Simulation summary

Q: What does hybrid DFT (HSE06) give for PaBa2KS5 (Immm)?
A: The calculated band gap Eg is 2.5 eV.

Q: What does DFT (r2SCAN) give for Sn2Ga3 (R-3m)?
A: The calculated band gap Eg is 0.0 eV.